gas-phase reaction SBr → S + Br | a collision-limit estimate on PBE0-D3(BJ) (remark: not checked against measurements) | log10 of the upper limit to the high-pressure-limit rate constant (s⁻¹) at 200 °C: -13.1 | log10 of the upper limit to the high-pressure-limit rate constant (s⁻¹) at 300 °C: -8.2 | log10 of the upper limit to the high-pressure-limit rate constant (s⁻¹) at 400 °C: -4.8
gold, Rh_Au defect | r2SCAN (remark: the same calculation in PBEsol missed its lab check) | relaxation volume: -3.8 Å^3 | dE_f/dε for biaxial strain in the (111) plane, tension positive: 20 meV/% | dE_f/dε (uniaxial stress ∥ [100], tensile ε > 0): 2 meV/%
breakdown of COH already adsorbed on iridium (111) into OH* and adsorbed C | optB88-vdW//rev-vdW-DF2 (remark: the same calculation in rev-vdW-DF2 missed its lab check) | Ea from the adsorbed reactant: 1.70 eV
H transfer from adsorbed cyclo[CCH₂CHCHCHCH₂CH₂CH] to the Si-terminated IrSi(011) surface (indexed with b < a < c) to form adsorbed cyclo[CCHCH₂CH₂CHCHCHCH] | r2SCAN+rVV10//rev-vdW-DF2 (remark: not checked against measurements) | energy of reaction with all species adsorbed separately: -0.09 eV
amorphous-phase InGaZnO₄, O atom (of a hydroxyl; neighbours Zn at 1.98 Å (which has 4 O), In at 2.20 Å (6 O), In at 2.46 Å (6 O); H at 0.980 Å; 0.98 Å from the defect) at interstitial H (charge +1; as a hydroxyl; nearest metals Zn at 2.4 Å, In at 2.7 Å, In at 2.9 Å, Zn at 2.9 Å and In at 2.9 Å) | HSE06 on r2SCAN geometries (remark: such values missed their lab check; a learned potential made the glass; includes a lasting rearrangement of the glass) | NQCC C_Q for ¹⁷O: -5.97 MHz | quadrupolar asymmetry: 0.26
rearranged configuration of clean monoclinic HfO₂(001) after HBr adsorption at 8.5 molecules/nm², reaction HBr(g) → HBr(surface, split or whole), A = 1.05 nm² per surface cell | rev-vdW-DF2//r2SCAN+rVV10 (remark: not checked against measurements; a rebuilt layer, which a real surface needn't reach) | mean ΔE_rxn from zero up to this coverage: -1.23 eV | mean energy change of the reaction on going from 5.7 nm⁻² to this coverage: -0.63 eV
the gas-phase reaction Sn(NEt2)2 → Sn(NHEt)(NEt2) + C2H4 | ωB97M(2)//PBE0-D3(BJ) (remark: not checked against measurements) | HTS − H_reactants at 298 K, single step: 255.8 kJ/mol
tantalum disilicide [P6₂22, #180], lithium interstitial migration | r2SCAN | QTAIM charge of Li in the ground-state configuration: 0.75 e | magnetic moment of Li in the lowest-energy state: 0.0 μ_B | relaxation volume Ω_rel of the lowest-energy state: 9.4 Å^3 | closest Li-Si contact in the lowest-energy structure: 2.07 angstrom | closest Li-Ta contact in the lowest-energy structure: 2.62 angstrom
heavily oxygen-doped GaN (P63mc, 6.25% of the nitrogen replaced, 2.7×10²¹ dopant atoms/cm³), periodically repeated neutral dopants, lattice constants fixed at the undoped r2SCAN values | r2SCAN (remark: not checked against measurements) | spin–orbit coupling (SOC) contribution to the Fermi level position above the conduction band bottom for rigid-band filling of the pure host to the same electron density: -0.001 eV
the reaction CH3C(CH3)O* → CH3C(CH2)O* + H* on Ru(0001) | rev-vdW-DF2 | d(C–H) at the transition state for the bond being cleaved: 1.41 angstrom | magnitude of the imaginary frequency at the transition state in the rigid-slab approximation: 660 cm^-1 | Bader charge on the adsorbate in the transition state (net): -0.52 e | ΔE_ZPE‡ for the forward reaction: -0.12 eV
a-In–Ga–Zn–O with cation ratio In:Ga:Zn = 2:2:1, O atom (bonded to 3 Ga at 1.83 to 1.89 Å), quenched sample no. 2, free of defects | HSE06 on r2SCAN geometries (remark: such values missed their lab check; a learned potential made the glass) | NQCC C_Q for ¹⁷O: 5.37 MHz
lone aluminum adatom on suspended monolayer graphene with a carbon monovacancy | HSE06+rVV10 on r2SCAN+rVV10 geometries (remark: the same calculation in r2SCAN+rVV10 missed its lab check) | binding energy at the global-minimum site with respect to the free atom, positive if bound: 5.71 eV | transition-state energy for penetration relative to the free atom: -4.47 eV | energy at the most stable site relative to an adatom on the pristine sheet: -4.58 eV | energy difference between the penetration transition state and an adatom on the pristine sheet, positive if the transition state is higher: -3.33 eV